Calculated properties

| formula | space group | functional | remark | result |
|---|---|---|---|---|
| trigonal TaWMo$_{3}$As$_{5}$ | #156 | PET-OMAD-S (machine-learned potential) | - | polycrystalline shear modulus in the Voigt-Reuss-Hill approximation 94.08 GPa; E$_{Hill}$ 241.8 GPa; second-order elastic constant C$_{11}$ 250.5 GPa; second-order elastic constant C$_{12}$ 109.7 GPa; second-order elastic constant C$_{13}$ 167.8 GPa; second-order elastic constant C$_{33}$ 370.8 GPa |
| monoclinic Ga$_{4}$PAs$_{3}$ | #8 | GFN1-xTB (tight binding) | without LO-TO splitting | ω$_{max}$(Γ) 295 cm^-1 |